Mo2ZrN3 [P-3m1, trigonal] by LDA => DOS within ~0.4 eV of EF 0.541 states/eV per atom
HfZr5N6 [P2/m, monoclinic], under biaxial strain of +2.4% in the (001) plane by optB86b-vdW => DOS within ~0.4 eV of EF 0.326 states/eV per atom
ScB5N6 [P-6m2] by rVV10 => DOS within ~0.4 eV of EF 0.091 states/eV per atom
GaB5N5As [P3m1, trigonal], fixed GaB5N5P cell by rev-vdW-DF2 => DOS within ~0.4 eV of EF 0.279 states/eV per atom
Nb3AsP2 [Cm] by r2SCAN (remark: doubtful: the average over energy may be far from the value at the Fermi level itself, and can even change the other way) => DOS within ~0.4 eV of EF 0.253 states/eV per atom
ordered AuAl1.25Ga0.75 [P-43m, cubic] by PBE => DOS within ~0.4 eV of EF 0.321 states/eV per atom
Al2B4N3P3 [Cm], -3% biaxial strain in the (001) plane, other dimensions held by LDA => DOS within ~0.4 eV of EF 0.089 states/eV per atom
Zr5CuPb3 [P63/mcm], +1% biaxial strain in the (10-10) plane, other dimensions held by PBE => DOS within ~0.4 eV of EF 0.808 states/eV per atom, strain energy Es 3.270 meV per atom, direction-averaged in-plane stress σip (positive for tension) 2.292 GPa
MgY [P-6m2, hexagonal] by revPBE => DOS within ~0.4 eV of EF 1.139 states/eV per atom, ΔE relative to the CsCl-type structure 138.8 meV per atom
Co10B4CTe [I422, tetragonal], under biaxial strain of -2% in the (001) plane by PBE => DOS within ~0.4 eV of EF 0.955 states/eV per atom, spin polarization around the Fermi energy -20.90 %, maximum local spin moment 0.367 Bohr magnetons, strain energy Es 9.058 meV per atom, direction-averaged in-plane stress σip (positive for tension) -7.763 GPa
W3MoSe3Te5 [Pm, monoclinic], -0.8% strain applied along the [010] axis by LDA => DOS within ~0.4 eV of EF 0.295 states/eV per atom
Lu2Ru3Fe3Si4 [P2/m, monoclinic] by revPBE+U => DOS within ~0.4 eV of EF 0.755 states/eV per atom, spin polarization around the Fermi energy -35.11 %, maximum local spin moment 1.478 Bohr magnetons
HfTi2N3 [P-3m1, trigonal] by LAK => DOS within ~0.4 eV of EF 0.378 states/eV per atom
Pt3Pd4NiSi8 [Pm, monoclinic], +3% strain applied along the [100] axis by r2SCAN => DOS within ~0.4 eV of EF 0.242 states/eV per atom
Ru4Pt2NiAl7 [P4mm, tetragonal], +2.4% strain applied along the [110] axis by r2SCAN => DOS within ~0.4 eV of EF 0.423 states/eV per atom, strain energy Es 7.049 meV per atom, stress along the uniaxial loading direction (positive for tension) 6.999 GPa
TiMo2SnS8 [C2/m, monoclinic], +0.75% strain applied along the [100] axis by r2SCAN => DOS within ~0.4 eV of EF 0.454 states/eV per atom
CaMn4O8 [R-3m, rhombohedral], under biaxial strain of -1% in the (0001) plane by PW91 => DOS within ~0.4 eV of EF 0.380 states/eV per atom, spin polarization around the Fermi energy -99.74 %, maximum local spin moment 2.357 Bohr magnetons
AuCu5Sn6 [P-3m1, trigonal] by rSCAN => DOS within ~0.4 eV of EF 0.308 states/eV per atom
WSi2C3 [P3m1, trigonal] by PBEsol => DOS within ~0.4 eV of EF 0.263 states/eV per atom
Hf2Ti2AlN3 [P-3m1, trigonal] by WC => DOS within ~0.4 eV of EF 0.291 states/eV per atom
CrTaN2 [P4/mmm, tetragonal], without spin polarization by LDA => DOS within ~0.4 eV of EF 0.960 states/eV per atom, energy relative to the FM-initialized state 321.8 meV per Cr atom
Cu3Au-type NiPt3 by SCAN => DOS within ~0.4 eV of EF 1.056 states/eV per atom, maximum local spin moment 1.073 Bohr magnetons
TiMo3Te8 [P-6m2, hexagonal] by r2SCAN+rVV10 => DOS within ~0.4 eV of EF 0.218 states/eV per atom
ordered Ni2Ge0.5Si0.5 [Pmn2_1, orthorhombic], +2% uniaxial deformation along [010], cell otherwise fixed by PBE => DOS within ~0.4 eV of EF 0.438 states/eV per atom
Sb10Se3 [R-3m] by LDA => DOS within ~0.4 eV of EF 0.188 states/eV per atom
ordered W5Ge0.5Si2.5 [Fmm2, orthorhombic], +3.6% uniaxial deformation along [010], cell otherwise fixed by r2SCAN+rVV10 => DOS within ~0.4 eV of EF 0.541 states/eV per atom
Pt8In2Te [P4/mmm, tetragonal], -4.5% biaxial strain parallel to (001), zero out-of-plane strain by PBE => DOS within ~0.4 eV of EF 0.359 states/eV per atom
MgCuO2 [P4mm, tetragonal] by MS2 (remark: doubtful) => DOS within ~0.4 eV of EF 0.204 states/eV per atom
Sn7Si5 [P3m1, trigonal] by PBEsol (remark: doubtful: the k-mesh, or the interpolation on it, may be too coarse) => DOS within ~0.4 eV of EF 0.200 states/eV per atom
VTaSe4 [P-6m2], spins ferromagnetic by PBE+D3(BJ) => DOS within ~0.4 eV of EF 0.533 states/eV per atom, spin polarization around the Fermi energy -12.43 %, maximum local spin moment 0.926 Bohr magnetons
SbB5P6 [Amm2, orthorhombic] by optB86b-vdW => DOS within ~0.4 eV of EF 0.283 states/eV per atom
NbV3O8 [Cmmm, orthorhombic], shear strain of +3.38% between the [001] and [010] directions by WC => DOS within ~0.4 eV of EF 0.443 states/eV per atom, spin polarization around the Fermi energy 82.14 %, maximum local spin moment 1.143 Bohr magnetons